LaNi6Zn6 (Immm)
functional: r²SCAN
worst-axis resistivity scaling figure of merit ρ_0 × λ: 26.3 ×10⁻¹⁶ Ω m²

SrSc4Zn5 (P4/mmm)
functional: r²SCAN
worst-axis resistivity scaling figure of merit ρ_0 × λ: 51.5 ×10⁻¹⁶ Ω m²

ScZnAl2 (Cmcm, No. 63)
functional: r²SCAN
worst-axis resistivity scaling figure of merit ρ_0 × λ: 18.0 ×10⁻¹⁶ Ω m²

MnPt5 (Cmmm)
functional: r²SCAN
worst-axis resistivity scaling figure of merit ρ_0 × λ: 12.7 ×10⁻¹⁶ Ω m²
spin polarization of the current: 21 %

CaPd4Ag8 (I4/mmm, No. 139)
functional: r²SCAN
worst-axis resistivity scaling figure of merit ρ_0 × λ: 15.0 ×10⁻¹⁶ Ω m²

Sc2Mn5B4 (Fmmm)
functional: r²SCAN
worst-axis resistivity scaling figure of merit ρ_0 × λ: 30.3 ×10⁻¹⁶ Ω m²
spin polarization of the current: 11 %

SrCu3Se3 (R-3, No. 148)
functional: r²SCAN
worst-axis resistivity scaling figure of merit ρ_0 × λ: 63.7 ×10⁻¹⁶ Ω m²

MnNiAu (Imm2, No. 44)
functional: r²SCAN
worst-axis resistivity scaling figure of merit ρ_0 × λ: 39.0 ×10⁻¹⁶ Ω m²

RhAl6Si2 (P-62m, No. 189)
functional: r²SCAN
worst-axis resistivity scaling figure of merit ρ_0 × λ: 27.1 ×10⁻¹⁶ Ω m²

Sc2Zn6Sn3 (P-62m, No. 189)
functional: r²SCAN
worst-axis resistivity scaling figure of merit ρ_0 × λ: 38.1 ×10⁻¹⁶ Ω m²

Bi10Se3 (R-3m)
functional: r2SCAN+rVV10
worst-axis resistivity scaling figure of merit ρ_0 × λ: 243 ×10⁻¹⁶ Ω m²

NiCu4Zn15 (P4/mmm, No. 123)
functional: r²SCAN
worst-axis resistivity scaling figure of merit ρ_0 × λ: 10.3 ×10⁻¹⁶ Ω m²

SrRhIrB2 (I-4m2, No. 119)
functional: r²SCAN
worst-axis resistivity scaling figure of merit ρ_0 × λ: 101 ×10⁻¹⁶ Ω m²

Ni2AgGa2 (P4/mbm)
functional: r²SCAN
worst-axis resistivity scaling figure of merit ρ_0 × λ: 16.5 ×10⁻¹⁶ Ω m²

YCu11Al (C2/m)
functional: r²SCAN
worst-axis resistivity scaling figure of merit ρ_0 × λ: 15.6 ×10⁻¹⁶ Ω m²

La2Ag3AuSn4 (P-4m2)
functional: r²SCAN
worst-axis resistivity scaling figure of merit ρ_0 × λ: 27.3 ×10⁻¹⁶ Ω m²

Ag6ZnIn3 (P2_1/m, No. 11)
functional: r²SCAN
worst-axis resistivity scaling figure of merit ρ_0 × λ: 13.5 ×10⁻¹⁶ Ω m²

Bi3AsTe2 (C2/c, No. 15)
functional: r2SCAN+rVV10
worst-axis resistivity scaling figure of merit ρ_0 × λ: 24.3 ×10⁻¹⁶ Ω m²

BaPd2Ge (R-3m, No. 166)
functional: r²SCAN
worst-axis resistivity scaling figure of merit ρ_0 × λ: 120 ×10⁻¹⁶ Ω m²

PaTcPO (P4/nmm, No. 129)
functional: r²SCAN
worst-axis resistivity scaling figure of merit ρ_0 × λ: 148 ×10⁻¹⁶ Ω m²
spin polarization of the current: -27 %

ordered CuSe1.5S0.5 (Pm, No. 6)
functional: r²SCAN
worst-axis resistivity scaling figure of merit ρ_0 × λ: 17.0 ×10⁻¹⁶ Ω m²

LaMg4Ru (Pmma, No. 51)
functional: r²SCAN
worst-axis resistivity scaling figure of merit ρ_0 × λ: 27.7 ×10⁻¹⁶ Ω m²

V6CN3 (R3)
functional: r²SCAN
worst-axis resistivity scaling figure of merit ρ_0 × λ: 16.4 ×10⁻¹⁶ Ω m²

Mg2AgGa2Al2 (C2/m, No. 12)
functional: r²SCAN
worst-axis resistivity scaling figure of merit ρ_0 × λ: 14.5 ×10⁻¹⁶ Ω m²